Computed values

Calculations on the point defect Al_i in ordered Hf0.5Zr0.5O2 (space group P-1, triclinic) (alloy with ordered site occupancies) with HSE06 yield a distance from the Al atom to its nearest neighbour, O (charge 0) of 1.85 Å and a distance from the Al atom to its nearest neighbour, O (charge -1) of 1.93 Å.